Compound	Space group	System	Functional	Result
Heusler MnCo2Sb	Fm-3m, #225	(110)-oriented surface, 8.4 Å thick	LDA	net magnetic moment 1.3 μB/atom
MnGa2S4	R3m, #160	-	PBE+D3(BJ)	density of states within about 0.2 eV of the Fermi level 0.270 states/eV per atom; spin polarisation near the Fermi level 0.17 %; largest spin moment on one atom 3.900 μB